[r2SCAN] HfIr3B2 [P6/mmm]: D_calc = 16.75 g/cm³, decomposition energy ΔE_d (compound minus competing phases) = 135 meV/atom, atomisation energy per atom = 7.28 eV atom⁻¹, total DOS at the Fermi energy = 0.36 per eV per atom